Ga adatom on suspended graphene with a V4 vacancy (a C atom plus its three nearest neighbours); HSE06+rVV10 on r²SCAN+rVV10 geometries (remark: the same calculation in r2SCAN+rVV10 missed its lab check); Eb at the lowest-energy site, relative to the free atom (positive = bound): 2.69 eV; saddle-point energy for permeation relative to the free atom: -0.80 eV; energy change from an adatom on the pristine sheet to the most stable site: -1.69 eV; transition-state energy for passing through the sheet, relative to an adatom on the pristine sheet: 0.20 eV
one W atom on suspended single-layer 1H-MoTe2 with two vertically aligned Te vacancies, one per face; rev-vdW-DF2 on r²SCAN+rVV10 geometries (remark: the same calculation in r2SCAN+rVV10 missed its lab check); Eb at the lowest-energy site, relative to the free atom (positive = bound): 6.67 eV; energy change from an adatom on the pristine sheet to the most stable site: -4.91 eV
one Cu atom on free-standing monolayer 1H-WS2 with one W vacancy; r²SCAN+rVV10 (remark: this method missed its lab check); Eb at the lowest-energy site, relative to the free atom (positive = bound): 5.25 eV; saddle-point energy for permeation relative to the free atom: -5.16 eV; ΔE at the most stable site vs. bulk Cu: -1.12 eV; transition-state energy for passing through the sheet, relative to bulk Cu: -1.03 eV; energy change from an adatom on the pristine sheet to the most stable site: -3.80 eV; transition-state energy for passing through the sheet, relative to an adatom on the pristine sheet: -3.72 eV
lone indium (In) atom on free-standing monolayer hexagonal BN with a single B vacancy whose 3 surrounding atoms are O-substituted; RPBE on r²SCAN+rVV10 geometries (remark: the same calculation in r2SCAN+rVV10 missed its lab check); Eb at the lowest-energy site, relative to the free atom (positive = bound): -0.07 eV; saddle-point energy for permeation relative to the free atom: 4.99 eV; energy change from an adatom on the pristine sheet to the most stable site: -0.03 eV; transition-state energy for passing through the sheet, relative to an adatom on the pristine sheet: 4.89 eV
one Bi atom on free-standing pristine monolayer InSe; r²SCAN+rVV10 (remark: this method missed its lab check); Eb at the lowest-energy site, relative to the free atom (positive = bound): 0.27 eV; saddle-point energy for permeation relative to the free atom: 1.41 eV; ΔE at the most stable site vs. bulk Bi: 2.27 eV; transition-state energy for passing through the sheet, relative to bulk Bi: 3.96 eV
one Sn atom on free-standing graphene with a Stone-Wales defect; HSE06+rVV10 on r²SCAN+rVV10 geometries (remark: the same calculation in r2SCAN+rVV10 missed its lab check); Eb at the lowest-energy site, relative to the free atom (positive = bound): 1.30 eV; saddle-point energy for permeation relative to the free atom: 5.23 eV; energy change from an adatom on the pristine sheet to the most stable site: -0.84 eV; transition-state energy for passing through the sheet, relative to an adatom on the pristine sheet: 5.68 eV
Ir adatom on a free-standing 1H-MoS2 monolayer with a nearest-neighbour S divacancy in the top layer; rev-vdW-DF2 on r²SCAN+rVV10 geometries (remark: the same calculation in r2SCAN+rVV10 missed its lab check); Eb at the lowest-energy site, relative to the free atom (positive = bound): 5.88 eV; energy change from an adatom on the pristine sheet to the most stable site: -2.43 eV
Cu (Fm-3m), pair of substitutional molybdenum (replacing copper) and interstitial oxygen atoms, 108-site cell, d_pair = 1.91 Å, 4 host neighbors in common, CN(O–Cu) = 5; PBEsol on rescaled r²SCAN geometries (remark: not checked against measurements); binding energy Eb (positive values indicate an attractive interaction): 0.730 eV
single Fe atom on free-standing monolayer 1H-WSe2 with a V_WSe6 vacancy complex (one W and its six Se neighbours missing); HSE06+rVV10 on r²SCAN+rVV10 geometries (remark: the same calculation in r2SCAN+rVV10 missed its lab check; the empty opening is metastable); Eb at the lowest-energy site, relative to the free atom (positive = bound): 4.94 eV; energy change from an adatom on the pristine sheet to the most stable site: -4.59 eV
isolated Fe atom on substrate-free 1H-MoS2 single layer with two side-by-side through-thickness S divacancies; HSE06+rVV10 on r²SCAN+rVV10 geometries (remark: the same calculation in r2SCAN+rVV10 missed its lab check); Eb at the lowest-energy site, relative to the free atom (positive = bound): 3.84 eV; saddle-point energy for permeation relative to the free atom: -1.77 eV; energy change from an adatom on the pristine sheet to the most stable site: -2.81 eV; transition-state energy for passing through the sheet, relative to an adatom on the pristine sheet: -0.74 eV
isolated Ca atom on unsupported graphene with a 21.8° tilt GB made up of five- and seven-membered rings; rev-vdW-DF2 on r²SCAN+rVV10 geometries (remark: the same calculation in r2SCAN+rVV10 missed its lab check); Eb at the lowest-energy site, relative to the free atom (positive = bound): 1.69 eV; saddle-point energy for permeation relative to the free atom: 7.62 eV; energy change from an adatom on the pristine sheet to the most stable site: -0.77 eV; transition-state energy for passing through the sheet, relative to an adatom on the pristine sheet: 8.54 eV
one Cr atom on suspended single-layer 1H-MoS2 containing one Mo vacancy; rev-vdW-DF2 on r²SCAN+rVV10 geometries (remark: the same calculation in r2SCAN+rVV10 missed its lab check); Eb at the lowest-energy site, relative to the free atom (positive = bound): 10.73 eV; energy change from an adatom on the pristine sheet to the most stable site: -9.35 eV
CuAl2 (I4/mcm), C-N interstitial pair, θ phase, 96-atom host supercell, pair separation 2.78 Å, 2 common host neighbors, C coordinated by 4 Al and N by 4 Al; r2SCAN meta-GGA (remark: not checked against measurements); binding energy Eb (positive values indicate an attractive interaction): -0.634 eV
one Na atom on free-standing monolayer h-BN with a six-atom hole (one ring) whose 6 rim atoms each carry one H; HSE06+rVV10 on r²SCAN+rVV10 geometries (remark: the same calculation in r2SCAN+rVV10 missed its lab check); Eb at the lowest-energy site, relative to the free atom (positive = bound): 0.15 eV; saddle-point energy for permeation relative to the free atom: 1.18 eV; energy change from an adatom on the pristine sheet to the most stable site: -0.01 eV; transition-state energy for passing through the sheet, relative to an adatom on the pristine sheet: 1.32 eV
single Mo adatom on freestanding single-layer h-BN with an B-centred tetravacancy (central B and its three neighbours removed); rev-vdW-DF2 on r²SCAN+rVV10 geometries (remark: the same calculation in r2SCAN+rVV10 missed its lab check); Eb at the lowest-energy site, relative to the free atom (positive = bound): 3.05 eV; energy change from an adatom on the pristine sheet to the most stable site: -2.80 eV
one Mn atom on free-standing monolayer GaS with one S vacancy in the upper face; rev-vdW-DF2 on r²SCAN+rVV10 geometries (remark: the same calculation in r2SCAN+rVV10 missed its lab check); Eb at the lowest-energy site, relative to the free atom (positive = bound): 3.12 eV; saddle-point energy for permeation relative to the free atom: -0.52 eV; energy change from an adatom on the pristine sheet to the most stable site: -2.80 eV; transition-state energy for passing through the sheet, relative to an adatom on the pristine sheet: -0.20 eV
lone lithium adatom on suspended monolayer 1H-MoS2 with one Mo and three of its coordinating S atoms missing, cut from the upper surface; r²SCAN+rVV10 (remark: this method missed its lab check); Eb at the lowest-energy site, relative to the free atom (positive = bound): 2.83 eV; saddle-point energy for permeation relative to the free atom: -2.53 eV; ΔE at the most stable site vs. bulk Li: -1.20 eV; transition-state energy for passing through the sheet, relative to bulk Li: -0.91 eV; energy change from an adatom on the pristine sheet to the most stable site: -0.92 eV; transition-state energy for passing through the sheet, relative to an adatom on the pristine sheet: -0.62 eV
single Au atom on free-standing graphene with a V4 pore formed by removing a C atom together with its three nearest neighbours, 6 rim atoms each capped by one H; r²SCAN+rVV10 (remark: this method missed its lab check); Eb at the lowest-energy site, relative to the free atom (positive = bound): 1.30 eV; ΔE at the most stable site vs. bulk Au: 2.52 eV; energy change from an adatom on the pristine sheet to the most stable site: -0.80 eV
Sr single atom on pristine 1T-phase PtSe2 monolayer, free-standing; RPBE on r²SCAN+rVV10 geometries (remark: the same calculation in r2SCAN+rVV10 missed its lab check); Eb at the lowest-energy site, relative to the free atom (positive = bound): 1.71 eV
one Sc atom on free-standing monolayer 1H-NbS2 with one S vacancy in the upper face; rev-vdW-DF2 (remark: the same calculation in r2SCAN+rVV10 missed its lab check; a site away from the opening is lower); Eb at the lowest-energy site, relative to the free atom (positive = bound): 6.14 eV; ΔE at the most stable site vs. bulk Sc: -2.02 eV; energy change from an adatom on the pristine sheet to the most stable site: 0.75 eV
one Pt atom on suspended single-layer 1H-MoS2 containing one Mo vacancy; r²SCAN+rVV10 (remark: this method missed its lab check); Eb at the lowest-energy site, relative to the free atom (positive = bound): 8.67 eV; saddle-point energy for permeation relative to the free atom: -7.82 eV; ΔE at the most stable site vs. bulk Pt: -2.56 eV; transition-state energy for passing through the sheet, relative to bulk Pt: -1.71 eV; energy change from an adatom on the pristine sheet to the most stable site: -5.56 eV; transition-state energy for passing through the sheet, relative to an adatom on the pristine sheet: -4.71 eV
one Ag adatom on free-standing monolayer h-BN with a tetravacancy (one N and its three neighbours removed) whose 6 rim atoms each hold one H; r²SCAN+rVV10 (remark: this method missed its lab check); Eb at the lowest-energy site, relative to the free atom (positive = bound): 0.39 eV; saddle-point energy for permeation relative to the free atom: 0.78 eV; ΔE at the most stable site vs. bulk Ag: 2.78 eV; transition-state energy for passing through the sheet, relative to bulk Ag: 3.94 eV; energy change from an adatom on the pristine sheet to the most stable site: -0.09 eV; transition-state energy for passing through the sheet, relative to an adatom on the pristine sheet: 1.07 eV
one Al atom on free-standing pristine hexagonal bilayer SiO2; rev-vdW-DF2 on r²SCAN+rVV10 geometries (remark: the same calculation in r2SCAN+rVV10 missed its lab check); Eb at the lowest-energy site, relative to the free atom (positive = bound): 0.19 eV; saddle-point energy for permeation relative to the free atom: 0.85 eV
free-standing monolayer 1H-MoS2 with a 21.8°, Mo-Mo-bonded 5-7 tilt boundary and one adsorbed Cs atom; r²SCAN+rVV10 (remark: this method missed its lab check); Eb at the lowest-energy site, relative to the free atom (positive = bound): 3.64 eV; saddle-point energy for permeation relative to the free atom: 4.56 eV; ΔE at the most stable site vs. bulk Cs: -2.86 eV; transition-state energy for passing through the sheet, relative to bulk Cs: 5.33 eV; energy change from an adatom on the pristine sheet to the most stable site: -1.46 eV; transition-state energy for passing through the sheet, relative to an adatom on the pristine sheet: 6.73 eV
one W atom on defective free-standing monolayer 1H-MoS2 (a single V_S in the upper face) under 2% biaxial tension; r²SCAN+rVV10 (remark: this method missed its lab check); Eb at the lowest-energy site, relative to the free atom (positive = bound): 5.05 eV; saddle-point energy for permeation relative to the free atom: -2.64 eV; ΔE at the most stable site vs. bulk W: 3.31 eV; transition-state energy for passing through the sheet, relative to bulk W: 5.72 eV; energy change from an adatom on the pristine sheet to the most stable site: -0.86 eV; transition-state energy for passing through the sheet, relative to an adatom on the pristine sheet: 1.55 eV
single Se atom on freestanding 1L h-BN with one V_B defect; rev-vdW-DF2 on r²SCAN+rVV10 geometries (remark: barely checked against measurements); binding energy Eb at the lowest-energy site (with respect to the isolated atom, positive for binding): 5.98 eV; energy relative to an adatom on the pristine sheet (at its deepest site): -5.31 eV
Pd adatom on a free-standing 1H-WSe2 monolayer with a nearest-neighbour Se divacancy in the top layer; HSE06+rVV10 on r²SCAN+rVV10 geometries (remark: the same calculation in r2SCAN+rVV10 missed its lab check); Eb at the lowest-energy site, relative to the free atom (positive = bound): 4.30 eV; saddle-point energy for permeation relative to the free atom: 0.40 eV; energy change from an adatom on the pristine sheet to the most stable site: -2.41 eV; transition-state energy for passing through the sheet, relative to an adatom on the pristine sheet: 2.28 eV
one Y atom on free-standing monolayer h-BN with a six-atom hole (one ring); r²SCAN+rVV10 (remark: this method missed its lab check); Eb at the lowest-energy site, relative to the free atom (positive = bound): 8.52 eV; ΔE at the most stable site vs. bulk Y: -4.19 eV; energy change from an adatom on the pristine sheet to the most stable site: -7.91 eV
single Y atom on free-standing graphene with a six-atom vacancy (one ring removed) whose 6 edge atoms are substituted by O; r²SCAN+rVV10 (remark: this method missed its lab check); Eb at the lowest-energy site, relative to the free atom (positive = bound): 2.56 eV; ΔE at the most stable site vs. bulk Y: 1.77 eV; energy change from an adatom on the pristine sheet to the most stable site: -0.82 eV
isolated Mn atom on suspended single-layer h-BN containing a V_B, strained 2% biaxially in tension; r²SCAN+rVV10 (remark: this method missed its lab check); Eb at the lowest-energy site, relative to the free atom (positive = bound): 8.17 eV; saddle-point energy for permeation relative to the free atom: -7.70 eV; ΔE at the most stable site vs. bulk Mn: -4.72 eV; transition-state energy for passing through the sheet, relative to bulk Mn: -4.25 eV
single Co atom on freestanding h-BN monolayer with a 21.8° tilt grain boundary of pentagon-heptagon (5-7) pairs containing B-B bonds; r²SCAN+rVV10 (remark: this method missed its lab check); Eb at the lowest-energy site, relative to the free atom (positive = bound): 1.37 eV; saddle-point energy for permeation relative to the free atom: 0.31 eV; ΔE at the most stable site vs. bulk Co: 3.52 eV; transition-state energy for passing through the sheet, relative to bulk Co: 5.21 eV; energy change from an adatom on the pristine sheet to the most stable site: -0.62 eV; transition-state energy for passing through the sheet, relative to an adatom on the pristine sheet: 1.07 eV
Ta (Im-3m), H-N interstitial pair, cell with 108 lattice sites, solute–solute distance 3.22 Å, 1 bridging host atom, H 4-fold and N 6-fold coordinated to Ta; r2SCAN meta-GGA (remark: not checked against measurements); binding energy Eb (positive values indicate an attractive interaction): -0.162 eV